Calculated properties

formula	symmetry	functional	cell volume per atom [A^3/atom]
Ca5Mg	P4/mmm, No. 123	OFR2	37.7